First-principles data

Crystal  Symmetry  Theory  Electronic density of states at the Fermi level N(EF) [per eV per atom]
hexagonal Nb3CoAl3Ge2  No. 189  r2SCAN  0.28
orthorhombic SrMgGa2Si  No. 44  r2SCAN  0.26
tetragonal Mg2CrRh9  No. 123  r2SCAN  0.91
tetragonal Y2Ir5SnSi2  No. 127  r2SCAN  0.28